Simulation summary

hydroxylated alpha-phase Al$_{2}$O$_{3}$(1$\bar{1}$02) carrying 4.1 on-top OH and 4.1 bridging OH per nm², etch step *Al + *OH + HI(g) → *Al-I + H2O(g) (HI turning OH into H2O), periodic slab with a lateral area of 1.22 nm² by r2SCAN+rVV10 -> product Al-I bond length (new bond) 2.77 Å